First-principles data

formula & symmetry & case & functional & remark & result \\
\hline
unfunctionalized Cu$_{2}$O(111) & - & ordered monolayer of the alcohol C12H26O (R-OH → RO* + H*, R = dodecyl, H* on a surface anion) & r²SCAN+rVV10 on rev-vdW-DF2 geometries & not checked against measurements; a non-stoichiometric surface may be more stable; a small difference, which magnifies errors; at one density or more, not every molecule is bonded to the surface; at one density or more, protons moved, so the layer isn't quite the equation's product; at one density or more, includes a rearrangement of the surface & differential reaction energy per molecule from 3.23 to 4.84 molecules/nm² (negative = favorable) -1.9 eV \\
N–Ge pair (neutral atoms, isolated) & - & lowest electronic state found, relative to the separated-atom limit & scalar-relativistic CCSD(T) & not checked against measurements & interaction energy at a separation of 0.125 Å 10634.1 eV; interaction energy at a separation of 0.15 Å 7654.6 eV; interaction energy at a separation of 0.2 Å 4347.9 eV; interaction energy at a separation of 0.25 Å 2732.1 eV; interaction energy at a separation of 0.3 Å 1853.5 eV; interaction energy at a separation of 0.35 Å 1285.1 eV \\
NbC & Fm-3m, No. 225 & Ru diffusion by exchange with a vacancy, Nb-site substitutional–vacancy pair, vacancy also on the Nb site & PBEsol on r²SCAN geometries & not checked against measurements; the ideal crystal is unstable in this method & binding energy of the solute–vacancy pair (positive values mean binding) 0.19 eV \\
O(2×1)/Mo(110) with threefold-hollow adsorption at θ_O = 0.5 & - & reacted H2S (split into SH (on Mo) and H (on Mo)), coverage 0.89 × 10¹⁴ cm⁻² & r²SCAN on r²SCAN+rVV10 geometries & other products may be lower & work function after adsorption 5.00 eV \\